Cd4SSe2Te [P3m1], under biaxial strain of -2% in the (0001) plane / PET-OMAD-S (machine-learned potential) / atomic volume 28.1 Å^3/atom
AlGa2NSb2 [P3m1] / PET-OMat-S (machine-learned potential) / atomic volume 23.4 Å^3/atom